At the PET-MAD-S 1.6 (machine-learned potential) level, C4 Sn3 Ti1 (space group P3m1, no. 156) (remark: without LO-TO splitting) shows a highest zone-center phonon frequency of 710 cm⁻¹.